{"compound": "CoPdV₆", "space_group": "Pm3̄", "method": "r²SCAN", "ρ [g/cc]": 7.502, "mean nearest-neighbor separation [Å]": 2.379, "mean Co–neighbor distance (12 nearest neighbors) [Å]": 2.618, "mean Pd–neighbor distance (12 nearest neighbors) [Å]": 2.644}
{"compound": "CoGe₂NiPd₂", "space_group": "P4̄m2", "method": "r²SCAN", "ρ [g/cc]": 9.785, "mean nearest-neighbor separation [Å]": 2.381, "mean Ni–neighbor distance (8 nearest neighbors) [Å]": 2.440, "mean Co–neighbor distance (8 nearest neighbors) [Å]": 2.440}
{"compound": "C₆GaIn₃Tl₄", "space_group": "Pm", "method": "r²SCAN", "ρ [g/cc]": 8.697, "mean nearest-neighbor separation [Å]": 2.202, "unit-cell parameter a [Å]": 6.646, "b-axis lattice constant [Å]": 3.728, "cell parameter along the c axis [Å]": 10.37, "conventional-cell β [degrees]": 104.2}
{"compound": "NiTa₃V₂", "space_group": "Cmmm", "method": "r²SCAN", "ρ [g/cc]": 12.81, "mean nearest-neighbor separation [Å]": 2.650, "unit-cell parameter a [Å]": 4.505, "b-axis lattice constant [Å]": 12.82, "cell parameter along the c axis [Å]": 3.155, "mean V–neighbor distance (8 nearest neighbors) [Å]": 2.702}
{"compound": "Nb4Ga2BC", "space_group": "P-31m", "method": "r²SCAN", "ρ [g/cc]": 7.509, "mean nearest-neighbor separation [Å]": 2.351, "unit-cell parameter a [Å]": 5.480, "cell parameter along the c axis [Å]": 13.62, "mean C–neighbor distance (6 nearest neighbors) [Å]": 2.190, "mean B–neighbor distance (6 nearest neighbors) [Å]": 2.227}
{"compound": "Co₄GeNi₄Si₃", "space_group": "Pm", "method": "r²SCAN", "ρ [g/cc]": 8.121, "mean nearest-neighbor separation [Å]": 2.296, "unit-cell parameter a [Å]": 4.961, "b-axis lattice constant [Å]": 3.669, "cell parameter along the c axis [Å]": 7.049, "conventional-cell β [degrees]": 90.10}
{"compound": "Sc4BiSe3", "space_group": "I4/mmm", "method": "r²SCAN", "ρ [g/cc]": 5.830, "mean nearest-neighbor separation [Å]": 2.752, "unit-cell parameter a [Å]": 5.636, "cell parameter along the c axis [Å]": 11.22, "mean Se–neighbor distance (6 nearest neighbors) [Å]": 2.799}
{"compound": "W2NiIr3Co2", "space_group": "Pm", "method": "GGA-PBEsol", "ρ [g/cc]": 17.93, "mean nearest-neighbor separation [Å]": 2.564, "unit-cell parameter a [Å]": 5.276, "b-axis lattice constant [Å]": 4.250, "cell parameter along the c axis [Å]": 5.302, "conventional-cell β [degrees]": 119.2}
{"compound": "Cu₂In₃Ni₂", "space_group": "Fmm2", "method": "r²SCAN", "ρ [g/cc]": 9.281, "mean nearest-neighbor separation [Å]": 2.659, "mean In–neighbor distance (14 nearest neighbors) [Å]": 2.890}
{"compound": "Ag₃Ba₄CuSb₄Sr₄", "space_group": "P4̄3m", "method": "r²SCAN", "ρ [g/cc]": 5.487, "mean nearest-neighbor separation [Å]": 3.510, "unit-cell parameter a [Å]": 8.127, "mean Ag–neighbor distance (8 nearest neighbors) [Å]": 3.523, "mean Cu–neighbor distance (8 nearest neighbors) [Å]": 3.507}
{"compound": "BaPb2Sc4O9", "space_group": "R-3m", "method": "HSE", "ρ [g/cc]": 6.428, "mean nearest-neighbor separation [Å]": 2.167, "unit-cell parameter a [Å]": 5.768, "cell parameter along the c axis [Å]": 23.55, "mean Ba–neighbor distance (9 nearest neighbors) [Å]": 2.953, "mean Pb–neighbor distance (9 nearest neighbors) [Å]": 2.814}
{"compound": "Ba3Ga2GeSi", "space_group": "C2/c", "method": "r²SCAN", "ρ [g/cc]": 5.011, "mean nearest-neighbor separation [Å]": 2.933, "unit-cell parameter a [Å]": 6.653, "b-axis lattice constant [Å]": 19.81, "cell parameter along the c axis [Å]": 6.653, "conventional-cell β [degrees]": 99.62}
{"compound": "SrCd6Zn2Ag2", "space_group": "Amm2", "method": "r²SCAN", "ρ [g/cc]": 7.711, "mean nearest-neighbor separation [Å]": 2.815, "unit-cell parameter a [Å]": 4.539, "b-axis lattice constant [Å]": 7.713, "cell parameter along the c axis [Å]": 13.64, "mean Zn–neighbor distance (8 nearest neighbors) [Å]": 2.830}
{"compound": "AlCo₄CuNi₆", "space_group": "Imm2", "method": "GGA-PBEsol", "ρ [g/cc]": 8.832, "mean nearest-neighbor separation [Å]": 2.438, "unit-cell parameter a [Å]": 3.480, "b-axis lattice constant [Å]": 7.015, "cell parameter along the c axis [Å]": 10.45, "mean Cu–neighbor distance (12 nearest neighbors) [Å]": 2.473}
{"compound": "Li₂Lu₃NaRh₃Sb₃", "space_group": "Imm2", "method": "r²SCAN", "ρ [g/cc]": 9.541, "mean nearest-neighbor separation [Å]": 2.821, "unit-cell parameter a [Å]": 4.660, "b-axis lattice constant [Å]": 13.97, "cell parameter along the c axis [Å]": 6.605, "mean Li–neighbor distance (8 nearest neighbors) [Å]": 2.840}
{"compound": "Ag₂As₂CuFeO₈", "space_group": "P4̄", "method": "r²SCAN", "ρ [g/cc]": 5.190, "mean nearest-neighbor separation [Å]": 1.835, "unit-cell parameter a [Å]": 5.687, "cell parameter along the c axis [Å]": 6.063, "mean Cu–neighbor distance (4 nearest neighbors) [Å]": 1.965, "mean Fe–neighbor distance (4 nearest neighbors) [Å]": 1.971}
{"compound": "FeMn₅Ni₆", "space_group": "C2/m", "method": "GGA-PBEsol", "remark": "doubtful", "ρ [g/cc]": 8.824, "mean nearest-neighbor separation [Å]": 2.454, "unit-cell parameter a [Å]": 8.585, "b-axis lattice constant [Å]": 4.957, "cell parameter along the c axis [Å]": 7.359, "conventional-cell β [degrees]": 124.9}
{"compound": "Rb₄Sb₄TiZr", "space_group": "I222", "method": "HSE", "ρ [g/cc]": 3.777, "mean nearest-neighbor separation [Å]": 3.128, "unit-cell parameter a [Å]": 7.145, "b-axis lattice constant [Å]": 7.953, "cell parameter along the c axis [Å]": 14.98, "mean Ti–neighbor distance (4 nearest neighbors) [Å]": 2.693}
{"compound": "CuNi₄Rh₃", "space_group": "Cmmm", "method": "GGA-PBEsol", "ρ [g/cc]": 10.71, "mean nearest-neighbor separation [Å]": 2.528, "unit-cell parameter a [Å]": 7.085, "b-axis lattice constant [Å]": 7.301, "cell parameter along the c axis [Å]": 3.638, "mean Ni–neighbor distance (12 nearest neighbors) [Å]": 2.553}
{"compound": "Cs₂K₂P₃SbZn₄", "space_group": "Cm", "method": "r²SCAN", "ρ [g/cc]": 4.034, "mean nearest-neighbor separation [Å]": 2.797, "unit-cell parameter a [Å]": 23.27, "b-axis lattice constant [Å]": 4.196, "cell parameter along the c axis [Å]": 7.283, "conventional-cell β [degrees]": 108.2}
{"compound": "Ba₃O₈Pb₅", "space_group": "I4mm", "method": "HSE06+D3", "ρ [g/cc]": 8.183, "mean nearest-neighbor separation [Å]": 2.331, "unit-cell parameter a [Å]": 8.484, "cell parameter along the c axis [Å]": 8.886, "mean Pb–neighbor distance (4 nearest neighbors) [Å]": 2.330, "mean Ba–neighbor distance (4 nearest neighbors) [Å]": 2.569}
{"compound": "ordered Ta₀.₂₅Nb₀.₇₅Ni₃", "space_group": "Immm", "method": "r²SCAN", "ρ [g/cc]": 10.03, "mean nearest-neighbor separation [Å]": 2.546, "unit-cell parameter a [Å]": 5.096, "b-axis lattice constant [Å]": 7.425, "cell parameter along the c axis [Å]": 10.19, "mean Ta–neighbor distance (12 nearest neighbors) [Å]": 2.572}
{"compound": "Ag₃Au₃Ga₂InY₃", "space_group": "Imm2", "method": "GGA-PBEsol", "ρ [g/cc]": 10.21, "mean nearest-neighbor separation [Å]": 2.886, "unit-cell parameter a [Å]": 4.811, "b-axis lattice constant [Å]": 14.36, "cell parameter along the c axis [Å]": 6.755, "mean In–neighbor distance (8 nearest neighbors) [Å]": 3.005}
{"compound": "Ag₃Al₂Au", "space_group": "Amm2", "method": "GGA-PBEsol", "ρ [g/cc]": 9.940, "mean nearest-neighbor separation [Å]": 2.694, "unit-cell parameter a [Å]": 4.622, "b-axis lattice constant [Å]": 4.617, "cell parameter along the c axis [Å]": 8.994, "mean Au–neighbor distance (14 nearest neighbors) [Å]": 2.943}